Within Boltzmann equation in r2SCAN+U, tetragonal Cu1 O2 Pt1 (I-4m2) (temperature: 300, grain: 50) is found to have a mean phonon Γ/ω at 300 K (r2SCAN+U BTE) of 0.60 %.